Calculated properties

| crystal | space group | system | method | lowest optical phonon at the zone centre (negative if imaginary) [cm⁻¹] |
|---|---|---|---|---|
| chalcopyrite CuGaTe2 | I-42d | +1.5% uniaxial strain along [001] | MACE-MPA-0 (machine-learned potential) | 60.96 |
| AlBiCd2O6 | R3, no. 146 | - | r²SCAN | 87.52 |